Computed values

| crystal | symmetry | case | theory | remark | work function Φ [eV] | experiment |
|---|---|---|---|---|---|---|
| rhombohedral MoTi3C4 (11-20) | R-3m, #166 | film thickness 6.1 Å | r2SCAN+rVV10 | - | 3.84 | - |
| CuAg4 | - | (001)-oriented film, t_film ≈ 11 Å, surface ∥ parent {103}_tet | r²SCAN | - | 4.17 | - |
| orthorhombic SnRu6Hf5 (001) | Immm, #71 | film thickness 20.4 Å | N12 | - | 4.10 | - |
| WN | Pm-3m | (110) surface, 12.5 Å film | r2SCAN+SOC | - | 3.76 | WN (phase not stated): work function = 5 eV |
| bcc Ta (001) | - | film thickness 11.5 Å | HSE06 | - | 3.83 | work function = 4.15 eV (single crystal, (001) face) |
| hexagonal Zn3YMg3 (0001) | P63/m, #176 | film thickness 6.8 Å | r2SCAN-L | - | 3.80 | - |
| hexagonal Ni3Mg2P (10-10) | P63/mmc, #194 | film thickness 8.5 Å | BEEF-vdW | - | 4.20 | - |
| Mg4YCu2 | R-3m | (10-11) surface, 4.1 Å film | HSE06 | - | 3.45 | - |
| tetragonal AgY4 (101) | I4/mmm, #139 | film thickness 3.5 Å | WC | - | 2.36 | - |
| hexagonal Al3CuCa2 (10-10) | P63/mmc, #194 | film thickness 9.7 Å | PBEsol | - | 2.98 | - |
| orthorhombic NiRh4 (001) | Immm, #71 | film thickness 6.6 Å | r²SCAN | doubtful | 4.75 | - |
| CaNiSb2 | P4/nmm | (100) surface, 10.8 Å film | PBEsol | - | 4.12 | - |
| CuAl8 | - | (100) film, about 8 Å thick ({110} on the underlying cubic axes), with Ti for the outermost Al | r²SCAN | - | 3.61 | - |
| tetragonal ordered Ba2.5Ca0.5Mg2 (101) | P4/mmm, #123 | film thickness 8.4 Å | HSE06 | - | 2.54 | - |
| tetragonal InIrY2 (110) | P4/mmm, #123 | film thickness 9.7 Å | HSE06 | - | 3.48 | - |
| CoSn2 | - | (100) film, about 13 Å thick | HSE12s | - | 4.43 | - |